G0W0 from r2SCAN, with spin-orbit coupling where it matters, at 300 K gives ferroelectric TaLiO3 [R3c] a density-of-states mass of the electrons by G0W0 of 2.86 mₑ.

r2SCAN, intrinsic part, bands filled at 300 K gives CaGaN [P4/nmm] a spin Hall conductivity in r2SCAN with the spin along its own flow of 7 ħ/e S/cm and a spin Hall conductivity in r2SCAN of 1 ħ/e S/cm.

r2SCAN+rVV10 gives tetragonal HgTh2(101) surface [I4/mcm] a work function of 3.42 eV.

r2SCAN+rVV10 gives monoclinic K2Sb3Te6 [C2/m] a formation energy of -0.44 eV per atom.

r2SCAN+rVV10 gives orthorhombic GaDy3O6 [Cmc2_1] a density of 8.28 g/cm³ and an energy above competing phases of -5 meV/atom.

DFT (r2SCAN) gives monoclinic Sc3AsTe2 [C2/m] a ratio of the second-greatest to the greatest of the three principal plasma energies of 0.97, a share of sunlight that a flat surface absorbs of 61 %, a transmittance of daylight through a film 10 nm thick of 53 %, a plasmonic quality −ε1/ε2 at 633 nm of 0.00, a reflectance at 633 nm of 27 % and a contrast of the reflectance between polarisations at 633 nm of 4 points.

DFT (r2SCAN) predicts that orthorhombic Ir2Mn(051) surface [Immm] has a surface energy of 2.21 J/m².

DFT (r2SCAN) predicts that cubic AlNi2Ca(210) surface [Fm-3m] (NSP calculation) has a surface energy of 0.59 J/m².

DFT (r2SCAN) predicts that Ga2SiTe [I-42d] has a lattice thermal conductivity along a at 300 K by the Boltzmann equation in r2SCAN of 12.24 W/(m K), a lattice thermal conductivity along b at 300 K by the Boltzmann equation in r2SCAN of 12.24 W/(m K), a lattice thermal conductivity along c at 300 K by the Boltzmann equation in r2SCAN of 10.87 W/(m K), a free path beyond which half of the heat is carried at 300 K by the Boltzmann equation in r2SCAN of 153.3 nm, a mean lattice thermal conductivity with one isotope of each element at 300 K by the Boltzmann equation in r2SCAN of 12.17 W/(m K) and a share of the heat-carrying phonons' scattering that is by four-phonon collisions at 300 K by the Boltzmann equation in r2SCAN of 9.7 %.

DFT (r2SCAN) predicts that Sr4SeS3 [Pm-3m] has a lattice thermal conductivity along a at 300 K by the Boltzmann equation in r2SCAN of 9.07 W/(m K), a lattice thermal conductivity along b at 300 K by the Boltzmann equation in r2SCAN of 9.07 W/(m K), a lattice thermal conductivity along c at 300 K by the Boltzmann equation in r2SCAN of 9.07 W/(m K), a free path beyond which half of the heat is carried at 300 K by the Boltzmann equation in r2SCAN of 84.2 nm, a mean lattice thermal conductivity with one isotope of each element at 300 K by the Boltzmann equation in r2SCAN of 9.18 W/(m K) and a share of the heat-carrying phonons' scattering that is by four-phonon collisions at 300 K by the Boltzmann equation in r2SCAN of 7.7 %.

Boltzmann equation in the hybrid HSE06 predicts that monoclinic Zn3SeS2 [Cc] has a ratio of the best direction's lattice thermal conductivity to the worst's at 300 K by the Boltzmann equation in HSE06 of 1.16, a lattice thermal conductivity in its worst direction at 300 K by the Boltzmann equation in HSE06 of 16.46 W/(m K), a mean width of the phonons, as a share of their frequency, in HSE06 at 300 K of 1.5 % and a mean lattice thermal conductivity in HSE06 at 300 K of 17.8 W/(m K).

phonons at Γ and the response to a field (r2SCAN) predicts that tetragonal ordered MgSn0.5Si0.5As2 [I-4] has a static permittivity, as AMSET was given it of 11.6 and a polar phonon's effective energy of 35 meV.

phonons alone in r2SCAN, at 300 K predicts that cubic CuRh2Zr [Fm-3m] (spin-orbit: if heavy) has a phonon-limited resistivity at 300 K in r2SCAN, with any correction for spin-orbit coupling of 36.52 μΩ cm and a mean free path of electrons at 300 K in r2SCAN, with any correction for spin-orbit coupling of 3.6 nm.

DFT (r2SCAN) gives tetragonal HfCu4Te4 [I-42m] a volume of 24.7 Å³ per atom.

DFT (r2SCAN) predicts that rhombohedral In2Sc2Se [R-3m] has a bulk modulus of 62 GPa.

DFT (r2SCAN) gives orthorhombic ordered ZnSn0.5Si0.5N2 [Pmn2_1] a lattice thermal conductivity along a at 300 K by the Boltzmann equation in r2SCAN of 40.21 W/(m K), a lattice thermal conductivity along b at 300 K by the Boltzmann equation in r2SCAN of 32.32 W/(m K), a lattice thermal conductivity along c at 300 K by the Boltzmann equation in r2SCAN of 41.22 W/(m K), a free path beyond which half of the heat is carried at 300 K by the Boltzmann equation in r2SCAN of 381.9 nm, a mean lattice thermal conductivity with one isotope of each element at 300 K by the Boltzmann equation in r2SCAN of 41.03 W/(m K) and a share of the heat-carrying phonons' scattering that is by four-phonon collisions at 300 K by the Boltzmann equation in r2SCAN of 3.8 %.

DFT (r2SCAN) predicts that monoclinic NbSbO5(010) surface [C2/c] has a surface energy of 0.94 J/m².

r2SCANh predicts that tetragonal MgAg2SiTe4 [I-4] has a calculated band gap of 1.88 eV.

r2SCAN+rVV10 gives NbMoC [Fdd2] a density of 8.51 g/cm³, an energy above competing phases of 85 meV/atom, a cohesive energy of 7.21 eV/atom and a states at Fermi level of 0.45 per eV per atom.

DFT (r2SCAN) predicts that orthorhombic Sc3SeS2 [Immm] has a bulk modulus of 99 GPa.

DFT (r2SCAN) gives UOsGa3 [Pm-3m] a formation energy of -0.43 eV per atom.

hybrid DFT (HSE06) gives tetragonal ordered Mg0.2Hg0.4Cd0.4Te [I-4m2] a calculated least direct gap of 0.99 eV.

DFT (r2SCAN) predicts that monoclinic AgPtBa6 [C2] has a bulk modulus of 10 GPa.

rev-vdW-DF2 predicts that rhombohedral AgAsSe2 [R-3m] has a net magnetic moment of 0.00 μB per atom.

r2SCAN+rVV10 with independent particles and r2SCAN+rVV10's gap gives monoclinic ordered ZrSe1.5S1.5 [Pm] (gap: own, wavelength: 589, thickness: 500) a spread of the onset of absorption between polarisations of 0.38 eV, an absorption coefficient at 589 nm of 9.69 per μm, a limiting solar efficiency of a film 500 nm thick of 18.1 % and an electronic permittivity by independent particles of 9.07.

HSE06, on the structure from r2SCANh, of the electrons alone, at long wavelengths predicts that monoclinic Zn2MgSe3 [Cc] has a refractive index in HSE06 of 2.317 and a birefringence in HSE06 of 0.008.

hybrid DFT (HSE06) predicts that rhombohedral GaZnPS [R3m] (remark: with a line 96% as strong at 310 cm⁻¹) has a frequency of the strongest infrared line in HSE06 of 375 cm⁻¹.

r2SCAN+rVV10 predicts that GeAsSe [Pnna] has a static dielectric constant of 10.8.

hybrid DFT (HSE06) predicts that hexagonal Sc4CaSi3O13 [P6_3] (temperature: 300) has a lattice thermal conductivity in its best direction at 300 K by the Boltzmann equation in HSE06 of 4.77 W/(m K), a mean lattice thermal conductivity with one isotope of each element at 300 K by the Boltzmann equation in HSE06 of 3.57 W/(m K), a share of the heat-carrying phonons' scattering that is by four-phonon collisions at 300 K by the Boltzmann equation in HSE06 of 8.8 %, a free path beyond which half of the heat is carried at 300 K by the Boltzmann equation in HSE06 of 29.0 nm, a lattice thermal conductivity along a at 300 K by the Boltzmann equation in HSE06 of 2.92 W/(m K) and a lattice thermal conductivity along b at 300 K by the Boltzmann equation in HSE06 of 2.92 W/(m K).

DFT (r2SCAN) predicts that BaTi2Nb2O6 [I4/mmm] (temperature: 300) has a share of the heat-carrying phonons' scattering that is by four-phonon collisions at 300 K by the Boltzmann equation in r2SCAN of 6.0 % and a free path beyond which half of the heat is carried at 300 K by the Boltzmann equation in r2SCAN of 55.7 nm.

r2SCAN, for the best-conducting or the mean polarisation predicts that tetragonal Ga2ZrMg [P4/mmm] (remark: above a zero of ε1 at 1.29 eV that is too damped to count) has an energy of the lowest plasmon for the best-conducting or the mean polarisation of 14.98 eV.

r2SCAN+rVV10 gives monoclinic BiSrSe2F [P2_1/m] a formation energy of -1.98 eV per atom.